Computed values

We ran hybrid DFT (HSE06) on Co₃CuAl₂ (P4mm) (under biaxial strain of -3% in the (001) plane) (remark: doubtful: the cell isn't fully relaxed) and found that its density of states within about 0.2 eV of the Fermi energy is 0.296 states/eV per atom, its spin polarisation near the Fermi level is -17.01 %, its highest spin moment of any atom is 1.867 μB, its E_strain is 21.02 meV atom⁻¹ and its average in-plane normal stress (+ tensile, − compressive) is -6.657 GPa.

We ran hybrid DFT (HSE06) on CoNiCuAl₃ (Amm2) and found that its density of states within about 0.2 eV of the Fermi energy is 0.319 states/eV per atom.

We ran DFT (LDA) on NbRu₃Si₂ (P4/mmm) and found that its density of states within about 0.2 eV of the Fermi energy is 0.565 states/eV per atom.

When LiAgCu (Imm2) (at the lattice parameters of AuAgCu) is calculated with DFT (LDA), the density of states within about 0.2 eV of the Fermi energy is 0.296 states/eV per atom.

When WC-type niobium nitride (P6̄m2) (under biaxial strain of -1% in the (101̄0) plane) is calculated with mBEEF, the density of states within about 0.2 eV of the Fermi energy is 0.102 states/eV per atom, the E_strain is 5.620 meV atom⁻¹ and the average in-plane normal stress (+ tensile, − compressive) is -7.624 GPa.

When ZrTaW₂Si₂ (Fmm2) is calculated with DFT (PBEsol), the density of states within about 0.2 eV of the Fermi energy is 0.756 states/eV per atom, the G_Hill is 114.8 GPa, the Young's modulus E in the Hill approximation is 294.7 GPa, the orientationally averaged unscreened plasma frequency is 4.188 eV, the direction-averaged ρλ is 11.18 10⁻¹⁶ Ω m² and the ν (Hill average) is 0.283.

We ran DFT (r2SCAN) on SrPtAl2Si (I4mm) and found that its density of states within about 0.2 eV of the Fermi energy is 0.343 states/eV per atom, its orientationally averaged unscreened plasma frequency is 4.771 eV, its intraband plasma energy for polarisation parallel to the basal plane is 5.073 eV, its free-carrier plasma energy in the c direction is 4.102 eV, its direction-averaged ρλ is 15.52 10⁻¹⁶ Ω m² and its in-plane ρλ product is 13.86 10⁻¹⁶ Ω m².

When B33 HfPt (Cmcm) is calculated with OFR2, the density of states within about 0.2 eV of the Fermi energy is 0.455 states/eV per atom and the average band velocity magnitude at EF is 4.329 10⁵ m/s.

We ran hybrid DFT (HSE06) on molybdenum diphosphide (Cmc2₁) ((100) plane strained biaxially by +2%, remaining dimensions unchanged) and found that its density of states within about 0.2 eV of the Fermi energy is 0.108 states/eV per atom, its E_strain is 17.14 meV atom⁻¹ and its average in-plane normal stress (+ tensile, − compressive) is 9.145 GPa.

We ran OFR2 on PdCu4Sb (F-43m) (at 8 GPa) and found that its density of states within about 0.2 eV of the Fermi energy is 0.379 states/eV per atom.

When TaTiNb₄Si₄ (P4/m) (under biaxial strain of +0.5% in the (001) plane) is calculated with HSE03, the density of states within about 0.2 eV of the Fermi energy is 0.439 states/eV per atom, the E_strain is 1.060 meV atom⁻¹ and the average in-plane normal stress (+ tensile, − compressive) is 2.027 GPa.

When ScRuGa (Cmcm) is calculated with DFT (r2SCAN), the density of states within about 0.2 eV of the Fermi energy is 0.307 states/eV per atom, the orientationally averaged unscreened plasma frequency is 2.134 eV and the direction-averaged ρλ is 44.21 10⁻¹⁶ Ω m².

When Nb₂Pd₂LiAg (Amm2) (at the lattice parameters of Zr₂Pd₂LiAg) is calculated with LDA (VWN), the density of states within about 0.2 eV of the Fermi energy is 0.854 states/eV per atom.

When Ta4Rh3 (P6/mmm) is calculated with hybrid DFT (HSE06), the density of states within about 0.2 eV of the Fermi energy is 0.554 states/eV per atom.

When Co2C (Pnnm) (+2.4% uniaxial strain along [100]) is calculated with r2SCAN+rVV10, the density of states within about 0.2 eV of the Fermi energy is 0.945 states/eV per atom, the E_strain is 3.570 meV atom⁻¹ and the uniaxial stress σ (positive in tension) is 5.525 GPa.

We ran PBEsol+D3(BJ) on Zn₄Te₃O (P4̄3m) (remark: doubtful) and found that its density of states within about 0.2 eV of the Fermi energy is 0.260 states/eV per atom.